RbAuSe in Cmcm, #63, (100) face, t_film = 6.8 Å by DFT (PBEsol) → ionization potential 4.53 eV
SnSi3 in Cm, #8 by PET-OMat-S (machine-learned potential) → energy of formation 0.18 eV per atom